Calculated properties

We ran MVS on the (001) facet of orthorhombic potassium cyanide in Pmmn, no. 59 (10.5 Å slab) and found that its E_vac − E_CBM is 1.34 eV.
When neutral interstitial Al in Al4Au8Ca in C2/m, no. 12 (26-atom simulation cell, with respect to the elemental phases) is calculated with HSE06 hybrid DFT (remark: doubtful: it includes the strain energy of another functional's geometry), the formation energy E_f is 0.50 eV.